Simulation summary

Within r2SCAN, In$_2$BaAs$_2$ in P6$_3$/mmc is found to have a theoretical E$_g$ of 0.00 eV. Within r2SCAN, Tl3AsSe3 in R3m is found to have a theoretical E$_g$ of 1.01 eV. When it is measured, the band gap is 1.3 eV. Within r2SCAN, Be$_5$Fe$_7$Si$_7$ in I4mm is found to have a theoretical E$_g$ of 0.00 eV. Within HSE06, Fe$_2$Ag$_2$TeSe$_3$ in C2 is found to have a theoretical E$_g$ of 1.54 eV.